DFT results

crystal; space group; system; functional; ideal shear strength on the (001) plane along the a axis [GPa]; shear strain at maximum shear stress [%]
Ti4ZnN3; P6_3/mmc; plane: (0 0 1), along: 1 0 0; r2SCAN; 6.0; 8